Computed values

We ran rev-vdW-DF2 on MoCp(CO)2(NO) adsorbed on Mo(110) precovered with 4.6 NH per nm² (surface cell area 1.75 nm²) (remark: an adsorbed state may be short-lived) and found that its net Bader charge on the adsorbate is -2.98 e, its work function change on adsorption is -0.18 eV and its highest harmonic wavenumber of the adsorbate is 3163 cm-1.